DFT results

When AgIn$_{2}$AsS$_{2}$ (space group #119) is calculated with r²SCAN with spin–orbit coupling, the energy separation of the spin-split valence bands is 2 meV, the linear-in-k valence-band spin-splitting parameter is 0.31 eV Å, the CB spin splitting is 2 meV and the spin-splitting coefficient α$_{CB}$ is 0.37 eV Å. When BaSrGeS$_{4}$ (space group #11) is calculated with HSE06, the computed energy band gap is 3.5 eV. We ran r²SCAN+rVV10 shifted to the HSE06 gap on BPBr6 (space group Pnma) and found that its long-wavelength limit of the optical refractive index n$_{∞}$ is 1.95, its ε$_{∞}$ is 3.80, its real refractive index (589 nm) is 2.01, its long-wavelength birefringence is 0.122, its Δn at 589 nm is 0.130 and its constringence is 22. We ran r²SCAN on Ca$_{3}$AgSn$_{12}$ (space group #123) and found that its reflectivity at 450 nm is 79 %, its reflectivity at 550 nm is 84 %, its reflectivity at 633 nm is 84 % and its reflectivity at 650 nm is 84 %. We ran r²SCAN on LaAuGa3 (space group I4mm) and found that its reflectivity at 450 nm is 55 %, its reflectivity at 550 nm is 58 %, its reflectivity at 633 nm is 61 % and its reflectivity at 650 nm is 61 %. We ran r²SCAN+rVV10 on La$_{3}$MgO (space group #65) (remark: metallic, and in good metals electrons carry most of the heat) and found that its ratio of bulk to shear moduli (K/G) is 1.82, its speed of longitudinal sound waves is 3.95 km/s, its transverse wave speed c$_{T}$ is 2.22 km/s, its Debye-averaged speed of sound is 2.47 km/s, its characteristic Debye temperature Θ is 246 K and its κ$_{L}$,min is 0.52 W/m·K. When Ca13Nb3Si8O36 (space group P1) is calculated with r²SCAN shifted to the HSE06 gap, the principal refractive index at 589 nm (40° from b) is 1.65, the n at 589 nm along the indicatrix axis 18° from the crystallographic c axis is 1.76 and the n(589 nm) at 35° from the a axis is 1.79. We ran r²SCAN on Ti$_{8}$VBi$_{2}$ (space group #12) and found that its minimum titanium–vanadium bond distance d$_{min}$ is 2.38 angstrom, its Ti–Ti nearest-neighbor distance is 2.66 angstrom and its minimum titanium–bismuth bond distance d$_{min}$ is 2.94 angstrom. We ran r²SCAN on Na$_{3}$MnSc$_{3}$Se$_{8}$ (space group #166) and found that its net spin moment is 0.0 μ_B/atom. We ran HSE06 on GaCrV3Se8 (space group R3m) and found that its computed E$_{g}$^dir is 0.59 eV. When MgZr2 (space group Cmcm) is calculated with r²SCAN, the reflectivity at 450 nm is 57 %, the reflectivity at 550 nm is 55 %, the reflectivity at 633 nm is 58 % and the reflectivity at 650 nm is 59 %. We ran r²SCAN+rVV10 on Cs2PaNpS4 (space group P2/m) and found that its average Cs Bader charge is 0.75 e, its average Pa Bader charge is 2.08 e, its average Np Bader charge is 1.79 e and its average S Bader charge is -1.34 e.